Simulation summary

1. tetragonal Er2FeGa8 (P4/mmm, tetragonal): r2SCAN (remark: 4f moments left out) maximum local magnetic moment 2.01 μB, saturation magnetization 0.00 T, magnitude of the spin polarisation of the Fermi-level density of states 0.00 %
2. orthorhombic NbO8V3 (Amm2, orthorhombic): r²SCAN+U maximum local magnetic moment 1.43 μB, saturation magnetization 0.37 T, ferromagnetic stabilization energy relative to the lowest competing magnetic order 7 meV per magnetic atom
3. trigonal CTaTi (P3m1, trigonal): r2SCAN maximum local magnetic moment 0.14 μB, saturation magnetization 0.15 T, magnitude of the spin polarisation of the Fermi-level density of states 36 %
4. triclinic Al7O48RuY24 (P1, triclinic): r2SCAN maximum local magnetic moment 1.48 μB, saturation magnetization 0.03 T